When MnS [R-3m, #166] is calculated with r2SCAN, the net magnetic moment μ is 0.0 μ_B/atom.
We ran GFN1-xTB (tight binding) on RuCo2NiSi8 [Pmmm, #47] (under +2.4% shear between [010] and [100]) (remark: doubtful: it relaxed to a cell whose proportions differ from the given one's by over 8%) and found that its strain energy is 1.165 meV atom⁻¹ and its σ_shear is 1.040 GPa.